Zr2IrPdCu2Al2 (P-4m2) by r²SCAN -> Zr 4d orbital occupancy per atom 3.2, occupied Zr 4d band center relative to the Fermi level -2.77 eV, Ir 5d orbital occupancy per atom 8.0, occupied Ir 5d band center relative to the Fermi level -3.16 eV, Pd 4d orbital occupancy per atom 9.2, occupied Pd 4d band center relative to the Fermi level -3.87 eV